Calculated properties

isolated slab with 8 metal-atom layers built from bulk ferroelectric Pca21 Hf0.5Zr0.5O2 in the (011) orientation, [001] polar axis, Hf and Zr on alternating atomic planes, coverage per 37 Å² of 2 OH⁻ (positive face) and 2 H⁺ (negative face)
functional: r²SCAN+rVV10
remark: not checked against measurements
layer-averaged bond length for cation layer 7 (layer 1 at the positive polar face): 2.134 Å
layer-averaged bond length for cation layer 8 (layer 1 at the positive polar face): 2.064 Å

adsorption layer of CH on the (021) facet of TiSi2 (C49 phase, silicon termination, cell edges a < c < b), periodic surface cell of 1.36 square nanometres
functional: r²SCAN+rVV10//rev-vdW-DF2
remark: not checked against measurements
E_form per adsorbate (mean, 0.7 nm⁻², reference states CH4(g), H2(g)): 0.67 eV
E_form per adsorbate (mean, 2.2 nm⁻², reference states CH4(g), H2(g)): 0.62 eV
E_form per adsorbate (mean, 3.7 nm⁻², reference states CH4(g), H2(g)): 0.61 eV
E_form per adsorbate (mean, 4.4 nm⁻², reference states CH4(g), H2(g)): 0.81 eV
E_form per adsorbate (mean, 5.9 nm⁻², reference states CH4(g), H2(g)): 1.10 eV
E_form per adsorbate (mean, 7.4 nm⁻², reference states CH4(g), H2(g)): 1.28 eV

(0001)-oriented β-Si3N4 with 6.0 NH2 and 6.0 NH surface species per nm², band of the antisymmetric Mo-F stretch of F bonded to Mo (mixed with the wag of NH2 bonded to Si; motion of the slab's own bonds; 5 modes per cell) at the reacting site before the step N-MoF5* + NH3 → N-MoF4(NH2)* + HF (earlier: MoF6 binds at N-H and loses F as HF; one surface proton had also moved), slab model with a cell area of 1.5 nm²
functional: PBEsol
mean length of the bonds involved in the stretch: 1.898 Å

4H-silicon carbide (space group #186), defect pair of chlorine substituting for carbon and boron substituting for silicon, 4H polytype, charge state +2, point group Cs
functional: PBEsol at r²SCAN's lattice
average distance between the defect B atom and 3 neighboring C atoms: 1.639 Å

reaction cyclo[CH(SiCl)CHCHCHCH]* → cyclo[CH(Si)CHCHCHCH]* + Cl* on Si-terminated CoSi2(111)
functional: rev-vdW-DF2
TS Cl···Si distance (bond cleavage): 2.89 Å
abs(ν_imag) at the TS, rigid slab: 83 1/cm
net Bader charge of the adsorbate at the transition state: -0.29 e
ΔE_ZPE‡ for the forward reaction: -0.03 eV

TaN(10-11) surface reaction Ta(NH)Br5* → Ta(NH)Br4* + Br* (ε phase, N-terminated slab)
functional: rev-vdW-DF2
remark: this method missed its lab check
reaction barrier measured from the adsorbed reactant: 0.02 eV

amorphous InGaZnO4 of low density (5.24 g/cm³), O atom (bonded to 3 In; to 3 In and 1 Zn without the defect; 3.31 Å from the defect) at an O vacancy holding one H (charge +1; as H on metal; the missing O was bonded to 2 Ga and 1 Zn; nearest metals Ga at 1.8 Å, Ga at 2.1 Å, Zn at 2.7 Å, In at 3.6 Å and In at 3.9 Å)
functional: r2SCAN
remark: not checked against measurements; a learned potential made the glass; without the cell's charged background, about 0.2 eV higher per unit of positive charge; with the core hole its sign may differ
initial-state ΔBE(O 1s) vs. the O mean in the defect-free film: -0.11 eV
change in the atom's initial-state O 1s binding energy on introducing the defect: 0.02 eV

Cr single atom on suspended monolayer h-BN containing a four-atom vacancy cluster (N + 3 nearest neighbours)
functional: HSE06+rVV10 on r²SCAN+rVV10 geometries
remark: the same calculation in r2SCAN+rVV10 missed its lab check
adsorption energy at the most stable site, relative to the isolated atom (positive = bound): 7.49 eV
most favourable site energy, adatom on the perfect sheet taken as zero: -7.30 eV

gaseous Pt(MeCp)Me3, name: trimethyl(methylcyclopentadienyl)platinum
functional: binary-encounter-Bethe (BEB) theory on Hartree-Fock orbitals with an ωB97M-V threshold
remark: not checked against measurements; Hartree-Fock's electronic state may differ from DFT's
peak electron-impact total ionization cross section (TICS): 28.3 Å²
electron energy at which the ionization cross section peaks: 74 eV

(100)-oriented TiO2/HfO2 superlattice in the rutile structure, 2 and 2 cation planes in turn, stress-free, space group Pc, the ideal rutile cell's axes, single domain at 0 K and fixed strain
functional: LDA
remark: the same calculation in r2SCAN+rVV10 missed its lab check; the cell is polar, so this may be a frozen ferroelectric's response; undoped rutile TiO2 comes out much too soft
average static permittivity ⟨εs⟩: 40.2
zero-frequency relative permittivity along the layer normal: 37.7
static relative permittivity along the a axis: 37.7
zero-frequency dielectric constant for E ∥ b: 42.6
εc(0): 40.3

Ba-doped SrTiO3 perovskite (3 Ba replacing Sr per 4 f.u.), lowest arrangement found, (001) film clamped to the lattice of LaNiO3, space group P4mm, pseudocubic axes a ≤ b
functional: r²SCAN+rVV10
remark: not checked against measurements; for one orientation of the dopants
unit cell parameter a: 3.806 Å
lattice parameter b: 3.806 Å
lattice parameter c: 4.315 Å
Vf.u.: 62.50 Å³
mean metal–anion–metal bridging angle between octahedra: 169.0 °

(101) surface of α-cristobalite SiO2 with a single-silanol density of 4.9 nm⁻², N atom (in C5H15N2Si; bonded to 2 C and Si; accepting an H bond from O) of the adsorbed product of the step O-H* + SiMe2(NMe2)2 → O-SiMe(NMe2)2* + CH4, at a coverage of 0.61/nm²
functional: HSE06 ΔSCF on r²SCAN+rVV10 geometries
remark: not checked against measurements; the product may have lower forms
change in N 1s binding energy from that of N bonded to one Si and 2 C in bis(dimethylamino)dimethylsilane vapour: 0.80 eV

a-InGaO (In:Ga = 3:1), O atom (bonded to 4 In; 3.54 Å from the defect) at an O vacancy (charge 0; the missing O was bonded to 4 In; nearest metals In at 1.9 Å, In at 2.1 Å, In at 2.3 Å, In at 3.0 Å and Ga at 3.2 Å)
functional: HSE06 on r²SCAN geometries
remark: such values missed their lab check; a learned potential made the glass; it may ionize in a larger cell
C_Q(¹⁷O): 1.85 MHz

aq. reaction forming Mo(O)2(OH)(NH2) plus Mo(O)2(OH)2 from NH3 plus Mo(O)2(OH)(OMo(O)2(OH)), solutes in molecular (undissociated) form, 1 M in pure water, implicit solvation only
functional: r²SCAN-D4/SMD//B3LYP-D4
remark: checked against only a few measurements
change in Gibbs energy on reaction at 25 °C: 3.0 kJ mol⁻¹

bond scission in CH3CH2CH2* yielding CH3CH2CH* + H* on Si-terminated HfSi(210) (axes chosen so that b < c < a)
functional: RPBE//rev-vdW-DF2
remark: not checked against measurements
reaction energy at infinite separation of the adsorbed species: -0.10 eV

tetragonal P42/nmc phase of Hf0.5Zr0.5O2 with Sc on 6.25% of the cation sublattice, 1.56% of O sites vacant for charge compensation and a further 1.56% vacant without compensation, zero external stress, random alloy modelled by one Hf15Zr15Sc2O62 SQS
functional: LDA
remark: not checked against measurements
mean optical dielectric constant: 5.63

Si(100)-(2×1), with one F on each dimer atom, etch step (*Si)2GeF2 + HF(g) → (*Si)GeF3 + *SiH (HF breaking the Ge-Si back bond; once the site has reacted with 1 F2; Ge in place of the reacting Si atom), 1.18 nm² cell
functional: transition-state theory on rev-vdW-DF2//r²SCAN+rVV10
remark: r2SCAN+rVV10 missed its lab check on barriers
log10 of the reaction rate per free site (s⁻¹) from the gas at 1 Torr and 25 °C: -19.3
log10 of the reaction rate per free site (s⁻¹) from the gas at 1 Torr and 250 °C: -9.8
log10 of the reaction rate per free site (s⁻¹) from the gas at 1 Torr and 600 °C: -4.6
log10 of the first-order rate constant in s⁻¹ for reaction of the adsorbed reactant at 25 °C: -14.0
log10 of the first-order rate constant in s⁻¹ for reaction of the adsorbed reactant at 250 °C: -2.7
log10 of the first-order rate constant in s⁻¹ for reaction of the adsorbed reactant at 600 °C: 3.2

hexagonal La2O3 (space group P-3m1), vacancy of O next to a vacancy of O, charge -3, spin 3/2, on the O site with 4 La at a mean 2.39 Å and the O site with 4 La at a mean 2.39 Å, about C2h symmetry, nucleus: O with 4 La at 2.34 to 2.44 Å, 4.65 Å from the atom with the most spin, mean of 4 alike
functional: r²SCAN on HSE06 geometries
remark: the ground state is unsure; in a test radical the isotropic part was over 25% off the all-electron value
isotropic part of the ¹⁷O hyperfine tensor: -0.71 MHz
uniaxial hyperfine constant b of the oxygen-17 nucleus (A∥ = a + 2b): -0.55 MHz

hydroxylated α-Al2O3(0001) slab bearing 15.3 bridging OH per square nanometer of surface, band of the bend of OH bonded to two Al (mixed with the bend of CH bonded to two C and Hf; the 2nd highest in wavenumber of 4 such; 2 modes per cell) at the reacting site after the step O-H* + Hf(MeCp)2Me(OMe) → O-Hf(MeCp)2(OMe)* + CH4, slab model with a cell area of 1.4 nm²
functional: r²SCAN+rVV10
remark: such values missed their lab check in r2SCAN+rVV10; the product may have lower forms
mean harmonic wavenumber weighted by IR intensity: 896 1/cm

Ne–Tl pair (neutral atoms, isolated), state: lowest found, energy reference: free atoms
functional: scalar-relativistic ωB97M-V
remark: not checked against measurements; lacks spin-orbit coupling, which matters here
V(r = 0.9 Å): 162.8 eV
V(r = 1 Å): 105.9 eV
V(r = 1.1 Å): 69.32 eV
V(r = 1.2 Å): 44.74 eV
V(r = 1.3 Å): 29.01 eV
V(r = 1.4 Å): 18.96 eV

boron carbide (B4C) (space group #8), interstitial molybdenum atom
functional: DD-RSH-CAM
remark: a lower state may be missing; less sure for a partly filled d or f shell; this method missed its lab check
(+2/+1) thermodynamic transition level above the valence band edge: 1.30 eV
(+2/+1) thermodynamic transition level below the conduction band edge: 2.72 eV
(+1/0) thermodynamic transition level above the valence band edge: 1.54 eV
(+1/0) thermodynamic transition level below the conduction band edge: 2.48 eV
(0/-1) thermodynamic transition level above the valence band edge: 2.77 eV
(0/-1) thermodynamic transition level below the conduction band edge: 1.24 eV

amorphous In-Ga-Zn oxide (In:Ga:Zn = 5:1:3), Ga atom (bonded to 4 O; 3.93 Å from the defect) at interstitial H (charge -1; as a hydroxyl; nearest metals Zn at 2.3 Å, Zn at 2.6 Å, Zn at 2.6 Å, In at 2.7 Å and Ga at 3.0 Å)
functional: r2SCAN
remark: such values missed their lab check; a learned potential made the glass; it may ionize in a larger cell; metals trap two of the electrons, and in HSE06 such forms are almost never as stable as charge +1
C_Q(⁷¹Ga): 18.5 MHz
electric field gradient asymmetry parameter: 0.69

CNH2(a) → NH2(a) + C(a), RhAl(110), Al/Rh termination
functional: optB88-vdW//rev-vdW-DF2
remark: not checked against measurements
reaction energy at infinite separation of the adsorbed species: 0.74 eV

wurtzite AlN alloyed with Ca and Zr at 8.33% and 8.33% of the cation sites, respectively, (0001) film, biaxial strain ε = +3%, one quasi-random cation arrangement in an Al40Ca4Zr4N48 cell
functional: LDA
remark: the same calculation in r2SCAN+rVV10 missed its lab check
basal-plane high-frequency permittivity ε∞,11, 3 ∥ c: 5.10
ε∞ parallel to c: 5.37